Simulation summary

[PET-OMat-S (machine-learned potential)] TaGeAs (P4/nmm): G_Hill = 81.37 GPa, Young's modulus (Voigt–Reuss–Hill average) = 204.8 GPa, elastic constant C11 = 216.5 GPa, elastic constant C12 = 111.4 GPa, elastic constant C13 = 80.60 GPa, elastic constant C33 = 297.7 GPa
[PBEsol] Ta4C3P (R-3m): B0 = 288 GPa